DFT results

Formula & Space group & Case & Method & e²Qq/h of ¹¹⁵In [MHz] & η$_{EFG}$ & Voronoi spin population of the atom [electrons] & s-orbital spin population in the atom's PAW sphere [electrons] & p contribution to the site's PAW-sphere spin magnetisation [electrons] \\
\hline
bixbyite In2O3 & Ia-3 & Mn on In's site, charge +1, spin 3/2, on the In site with 6 O at a mean 2.18 Å, about S6 symmetry, nucleus: In with 6 O at 2.12 to 2.28 Å, 3.31 Å from the atom with the most spin, mean of 6 alike & DFT-HSE06 & 154 & 0.88 & 0.006 & 0.004 & 0.003 \\